DFT results

Crystal & Space group & Theory & Remark & Net moment [μB/atom] \\
\hline
TaSe & P21/m & r2SCAN+rVV10 & - & 0.0 \\
HfZr3N3 & Pm-3m & DFT (r2SCAN) & the magnetic order is undecided & 0.1 \\
CsAgMoS4 & P2 & r2SCAN+rVV10 & - & 0.0 \\
BaMn3S4 & #11 & DFT (r2SCAN) & - & 0.0 \\
La6VN & #129 & DFT (r2SCAN) & - & 0.0 \\
La2TiO5 & #62 & r2SCAN+U & - & 0.0 \\
Co3In2P4 & #115 & r2SCAN+rVV10 & the magnetic order is undecided & 0.2 \\
Mg2ZnSeS2 & #36 & DFT (r2SCAN) & - & 0.0 \\
CoGa6O & #14 & DFT (r2SCAN) & the magnetic order is undecided & 0.0 \\
Na10Ni7Al12O36 & #12 & DFT (r2SCAN) & the magnetic order is undecided & 0.0 \\
Ir(NO2)3 & #148 & DFT (r2SCAN) & - & 0.0 \\
Bi3NbO5 & #2 & r2SCAN+rVV10 & - & 0.0 \\
HfMo3O6 & #148 & DFT (r2SCAN) & - & 0.0 \\
Bi2SbSe5 & #10 & r2SCAN+rVV10 & - & 0.0 \\
CuTaWO7 & #4 & r2SCAN+rVV10 & - & 0.0 \\
MoSi2N4 & R3m & r2SCAN+rVV10 & - & 0.0 \\
AlWO5 & #7 & r2SCAN+rVV10 & - & 0.0 \\
CrVTe4 & Pnma & optB88-vdW & - & 0.0 \\
Sr5GeAs2 & #55 & DFT (r2SCAN) & - & 0.0 \\
Na4NbB3N6 & #229 & DFT (r2SCAN) & - & 0.0 \\
CoSi2Bi & #129 & r2SCAN+rVV10 & - & 0.0 \\
Na3MnO4 & #31 & r2SCAN+U & the magnetic order is undecided & 0.2 \\
AlSbO4 & P-421m & DFT (r2SCAN) & - & 0.0 \\
TiNbN2 & #166 & DFT (r2SCAN) & - & 0.0 \\